Computed values

NaHgF3 (#161), (11-20) facet, t_film = 11.7 Å / r2SCAN / ionization potential 7.54 eV